Simulation summary

## MoSeTe, 2D form
PBE results
theoretical bandgap energy: 1.22 eV

## InGaAl2O6 (space group R3), uniaxial strain ∥ [1-100]: +1.5%
HSE06@PBE results
theoretical bandgap energy: 4.55 eV